Computed values

1. KNa2H2F (space group Amm2): PBEsol formation energy from the elements -1.00 eV atom⁻¹
2. AgAlO2 (space group P63/mmc): r2SCAN+D3(BJ)-ATM static relative permittivity 10.0
3. AlCuCoIr (space group F4̄3m, No. 216): r²SCAN softest optical mode frequency at q = 0 (negative if unstable) 165.2 cm⁻¹
4. Al₆Co₄NbTa (space group I4/mmm, No. 139): PET-OMat-S (machine-learned potential) polycrystalline shear modulus in the Voigt-Reuss-Hill approximation 95.71 GPa, isotropic Young's modulus in the Voigt–Reuss–Hill (VRH) scheme 240.3 GPa, c11 281.2 GPa, c12 92.46 GPa, c13 123.9 GPa, c33 232.9 GPa
5. AlScBa (space group P4/nmm, No. 129): HSE06 (remark: without LO-TO splitting) top zone-centre optical mode 239 cm⁻¹
6. Cu₃Se₂ (space group R32, No. 155): PBEsol softest optical mode frequency at q = 0 (negative if unstable) 100.5 cm⁻¹, phonon-limited basal-plane resistivity at 300 K 126.6 micro-ohm cm, phonon contribution to the c-axis resistivity at 300 K 55.92 micro-ohm cm, λep 0.594, electron MFP at 300 K 1.837 nm
7. AlNiPtLa (space group R3m, No. 160): SCAN+rVV10 V/N 19.3 Å3/atom
8. ordered Cd₀.₂₅Zn₀.₇₅Te (space group P4̄m2, No. 115), under biaxial strain of -1.6% in the (001) plane: r²SCAN (001) out-of-plane strain 1.797 %
9. ZnAu₂Sc (space group P4/mmm, No. 123): PBEsol bulk modulus 124 GPa
10. GaIn₃TeSe₂S (space group Pm, No. 6): r²SCAN theoretical density 5.525 g/cc, average nearest-neighbor distance 2.582 Å, lattice constant a 4.934 Å, unit-cell edge length b 4.096 Å, c lattice constant 10.88 Å, angle between the a and c axes of the conventional cell 91.15 degrees
11. MoWTa₂C₄ (space group P3m1, No. 156): PBEsol bulk modulus 344 GPa
12. Al₃B₄N₇ (space group R3m, No. 160), external pressure of 2.5 GPa: PBEsol softest optical mode frequency at q = 0 (negative if unstable) 109.4 cm⁻¹, lattice thermal conductivity at 300 K, averaged over x, y and z 62.55 W/m·K, lattice contribution to the thermal conductivity normal to the c axis at 300 K 68.33 W/m·K, c-axis κ_lat at 300 K 51.00 W/m·K, direction-averaged lattice contribution to the thermal conductivity at 300 K with every element isotopically pure 64.39 W/m·K